{"compound": "Al5MnNiZr", "space_group": "I4mm, #107", "method": "r2SCAN with spin–orbit coupling", "zirconium orbital moment m_orb for S ∥ c [μB]": 0.003, "manganese orbital moment m_orb for S ∥ c [μB]": 0.018, "orbital magnetic moment of zirconium with spins along the a axis [μB]": 0.002, "orbital magnetic moment of manganese with spins along the a axis [μB]": 0.026}
{"compound": "Ir2O12Sr6Ti", "space_group": "C2/m, #12", "method": "r2SCAN", "absolute value of the spin moment μS at the Ir site (SOC included) [μB]": 0.28}